Computed values

We ran HSE06 + Boltzmann transport with a constant mean free path on B2 CuPd (r2SCAN-relaxed structure) (remark: not checked against measurements) and found that its transverse orbital magnetoresistance Δρ/ρ (averaged over three axes, with field times mean free path at 100 T nm) is 0.20 %, its transverse orbital magnetoresistance Δρ/ρ (averaged over three axes, with field times mean free path at 1000 T nm) is 11 %, its longitudinal orbital magnetoresistance Δρ/ρ (averaged over three axes, with field times mean free path at 100 T nm) is 0.028 % and its longitudinal orbital magnetoresistance Δρ/ρ (averaged over three axes, with field times mean free path at 1000 T nm) is 1.1 %.

When Ni$_{2}$LaSi [R-3m] (r2SCAN-relaxed structure) is calculated with LAK + Boltzmann transport with a constant mean free path (remark: not checked against measurements), the transverse orbital magnetoresistance Δρ/ρ (averaged over three axes, with field times mean free path at 100 T nm) is 1.0 %, the transverse orbital magnetoresistance Δρ/ρ (averaged over three axes, with field times mean free path at 1000 T nm) is 23 %, the longitudinal orbital magnetoresistance Δρ/ρ (averaged over three axes, with field times mean free path at 100 T nm) is 0.52 % and the longitudinal orbital magnetoresistance Δρ/ρ (averaged over three axes, with field times mean free path at 1000 T nm) is 14 %.

When Al$_{3}$La$_{2}$Ge$_{4}$ [Cmce] (r2SCAN-optimized geometry with lattice parameters a < c < b) is calculated with PBEsol + Boltzmann transport with a constant mean free path (remark: not checked against measurements), the transverse orbital magnetoresistance Δρ/ρ (averaged over three axes, with field times mean free path at 100 T nm) is 3.6 %, the transverse orbital magnetoresistance Δρ/ρ (averaged over three axes, with field times mean free path at 1000 T nm) is 65 %, the longitudinal orbital magnetoresistance Δρ/ρ (averaged over three axes, with field times mean free path at 100 T nm) is 1.7 % and the longitudinal orbital magnetoresistance Δρ/ρ (averaged over three axes, with field times mean free path at 1000 T nm) is 23 %.

We ran r2SCAN + Boltzmann transport with a constant mean free path on Sc$_{4}$BCl$_{6}$ [Pbam] (r2SCAN-relaxed structure, c < a < b) (remark: not checked against measurements) and found that its transverse orbital magnetoresistance Δρ/ρ (averaged over three axes, with field times mean free path at 100 T nm) is 0.30 %, its transverse orbital magnetoresistance Δρ/ρ (averaged over three axes, with field times mean free path at 1000 T nm) is 19 %, its longitudinal orbital magnetoresistance Δρ/ρ (averaged over three axes, with field times mean free path at 100 T nm) is 0.16 % and its longitudinal orbital magnetoresistance Δρ/ρ (averaged over three axes, with field times mean free path at 1000 T nm) is 5.5 %.